With HSE06, we obtain for a Hf-on-Zn substitution in sphalerite zinc monoselenide a nearest-neighbour Hf–Se distance, charge state +2 of 2.52 Å, a hafnium displacement from the lattice site in the +2 charge state of 0.07 Å, a nearest-neighbour Hf–Se distance, charge state +1 of 2.56 Å and a hafnium displacement from the lattice site in the +1 charge state of 0.03 Å.

With HSE06, we obtain for a Hf-on-Ge substitution in alpha-germanium(II) selenide (Pnma) a nearest-neighbour Hf–Se distance, charge state +2 of 2.72 Å, a hafnium displacement from the lattice site in the +2 charge state of 0.69 Å, a nearest-neighbour Hf–Se distance, charge state +1 of 2.68 Å, a hafnium displacement from the lattice site in the +1 charge state of 0.50 Å, a nearest-neighbour Hf–Se distance, charge state 0 of 2.66 Å and a hafnium displacement from the lattice site in the 0 charge state of 0.50 Å.

With r2SCAN+rVV10, we obtain for Hf on Ge's site in cristobalite-like GeSe2 (I-42d) a nearest-neighbour Hf–Se distance, charge state 0 of 2.52 Å, a hafnium displacement from the lattice site in the 0 charge state of 0.01 Å, a nearest-neighbour Hf–Se distance, charge state -2 of 2.56 Å and a hafnium displacement from the lattice site in the -2 charge state of 0.39 Å.